Task: estimate the TASK result for the Ga_{Zn} defect (next to 7 Ag, 2 Au and 3 Zn) in Au2Ag5Zn4 (C2/m) (on 1 of 12 sublattice sites).
Answer: density of states within about 0.4 eV of the Fermi level 0.208 states/eV per atom

Task: estimate the r²SCAN-L result for Cu6GaGe (Pmm2).
Answer: density of states within about 0.4 eV of the Fermi level 0.302 states/eV per atom

Task: estimate the GGA-PBEsol result for the neutral V_{Ru} defect in Nb2MoRu (Fm-3m) (32 atoms/cell).
Answer: density of states within about 0.4 eV of the Fermi level 0.509 states/eV per atom

Q: What does HSE give for the neutral Cu_{Zn} defect (5-fold site) in Ca2Cu4Zn3Al (P-4m2) (30 atoms/cell)?
A: The density of states within about 0.4 eV of the Fermi level is 0.352 states/eV per atom.

Task: estimate the GGA-PBEsol result for the neutral V_{C} defect (next to 5 Nb and 1 Ti) in TiNb4TaC6 (P1) (36 atoms/cell) (remark: doubtful: it relaxed to a cell whose proportions differ from the given one's by over 8%).
Answer: density of states within about 0.4 eV of the Fermi level 0.336 states/eV per atom

Task: estimate the r²SCAN result for Sc6As5Te (C2/m).
Answer: density of states within about 0.4 eV of the Fermi level 0.223 states/eV per atom

Q: What does r²SCAN give for a neutral As-on-Se antisite (site 2 of 3) in Y6AsSe5 (C2/m) (36-atom cell)?
A: The density of states within about 0.4 eV of the Fermi level is 0.420 states/eV per atom.

Task: estimate the rVV10 result for Hf6Ti6TeS11Se12 (P31m).
Answer: density of states within about 0.4 eV of the Fermi level 0.313 states/eV per atom

Task: estimate the LDA result for TaV3Te8 (P-6m2).
Answer: density of states within about 0.4 eV of the Fermi level 0.671 states/eV per atom, spin polarisation near the Fermi level -12.30 % and largest spin moment on one atom 1.088 μB

Task: estimate the HSE result for GeAs5 (C2/m).
Answer: density of states within about 0.4 eV of the Fermi level 0.354 states/eV per atom

Q: What does r²SCAN give for body-centered cubic Na?
A: The density of states within about 0.4 eV of the Fermi level is 0.443 states/eV per atom, the shear modulus (Hill average) is 2.75 GPa, the Young's modulus (Hill average) is 7.38 GPa, the elastic constant C11 is 8.45 GPa, the elastic constant C12 is 7.34 GPa and the elastic constant C44 is 6.74 GPa.
Experiment gives it a shear modulus of 2.52 GPa (bcc), a Young's modulus of 6.8 GPa (bcc, 298 K), a C11 of 7.41 GPa (300 K), a C12 of 6.33 GPa (bcc) and a C44 of 4.2 GPa (cubic, single crystal, 298 K, adiabatic).

Q: What does vdW-DF-cx give for the Ga_{Al} defect (site 1 of 3) in Ca2MgAu3Al4 (C222) (on 1 of 12 sublattice sites)?
A: The density of states within about 0.4 eV of the Fermi level is 0.490 states/eV per atom.

Task: estimate the N12 result for Ba4Pt4Ga6SnPb (P1).
Answer: density of states within about 0.4 eV of the Fermi level 0.528 states/eV per atom

Q: What does rVV10 give for a neutral Te vacancy (site 2 of 4) in Ge3Sb2Se2Te4 (Cm) (33-atom cell) (remark: doubtful: it relaxed to a cell whose proportions differ from the given one's by over 8%)?
A: The density of states within about 0.4 eV of the Fermi level is 0.302 states/eV per atom.

Q: What does GGA-PBEsol give for the neutral Cd_{In} defect in spinel CdIn2Se4 (28 atoms/cell)?
A: The density of states within about 0.4 eV of the Fermi level is 0.424 states/eV per atom.

Task: estimate the vdW-DF2 result for the Ga_{Sn} defect in CaZnSn (F-43m) (on 1 of 8 sublattice sites).
Answer: density of states within about 0.4 eV of the Fermi level 0.194 states/eV per atom

Task: estimate the r²SCAN result for the neutral Y_{i} defect in LaYSc6 (P-6m2) (24 atoms/cell).
Answer: density of states within about 0.4 eV of the Fermi level 1.379 states/eV per atom

Q: What does LDA give for the neutral V_{Sn} defect (next to 8 Ag and 4 Cu) in NiAg5Cu6Sn4 (Pm) (32 atoms/cell)?
A: The density of states within about 0.4 eV of the Fermi level is 0.345 states/eV per atom.

Q: What does r²SCAN give for V3W5 (Im-3m)?
A: The density of states within about 0.4 eV of the Fermi level is 0.626 states/eV per atom.

Task: estimate the r²SCAN+SOC result for a neutral Ta-on-Ir antisite (next to 10 Ir and 2 Ta) in TaIr7 (Fm-3m) (32-atom cell).
Answer: density of states within about 0.4 eV of the Fermi level 0.716 states/eV per atom

Q: What does r²SCAN give for TiMoGe4 (F222)?
A: The density of states within about 0.4 eV of the Fermi level is 0.421 states/eV per atom.

Q: What does GGA-PBEsol give for P substituting for O (site 1 of 5) in Sr4Ti4O11 (Pmm2) (1 in 22)?
A: The density of states within about 0.4 eV of the Fermi level is 0.337 states/eV per atom, the spin polarisation near the Fermi level is 16.63 %, the net spin moment of the cell is 1.428 μB and the largest spin moment on one atom is 0.192 μB.

Q: What does r²SCAN give for ordered Sn0.125Ge0.875 (Imm2)?
A: The density of states within about 0.4 eV of the Fermi level is 0.051 states/eV per atom.

Q: What does r²SCAN give for Fe7Al (I4/mmm)?
A: The density of states within about 0.4 eV of the Fermi level is 0.558 states/eV per atom, the spin polarisation near the Fermi level is -43.09 % and the largest spin moment on one atom is 2.683 μB.